1. Ca2 N3 Nb1 (11-1) (C2/c, No. 15), half a layer of Ca2N2 termination above CaNb, from the bulk band edges: DFT (r2SCAN) ionization energy 3.09 eV
2. Zr3Ge (P42/n), dilute In solute: DFT (r2SCAN) (remark: it replaces Ge) heat of solution at saturation 0.76 eV, change of volume 9.4 Å³ per solute atom